We ran PBEsol on a N_S center in tetragonal UPS (space group P4/nmm, no. 129) (sublattice concentration 1/8) (remark: doubtful) and found that its energy of substitution is 1.17 eV.